Simulation summary

Calculations on Na3Ba2CaP2Sb (Amm2, #38) with PBEsol (remark: doubtful) yield a mean electronic dielectric constant ε∞ of 9.265 and a n_avg (long-wavelength limit, mean over directions) of 3.044.